Q: What does r2SCAN meta-GGA give for an isolated [100] wire in vacuum, 0.91 nm in diameter, of NiAl (Pm-3m, No. 221) (Al8Ni8 per period, 16 atoms in total) (remark: magnetic here, unlike the bulk, perhaps spuriously)?
A: The mean change in bond length after relaxation, relative to the as-cut structure is -1.3 % and the maximum wire width measured from nucleus to nucleus is 8.2 Å.